DFT results

## clean amorphous Al₂O₃, surface Al atom (bonded to 5 O; 2.4 Å below the adsorbate-free surface's top heavy atom; one of 2 alike) beside intact adsorbed pyridine, coverage = 0.90/nm2
PBEsol ΔSCF on r²SCAN+rVV10 geometries results
remark: one small patch, and a learned potential made the glass; a bond of the surface opens
Al 2p3/2 BE shift from the substrate signal: 0.13 eV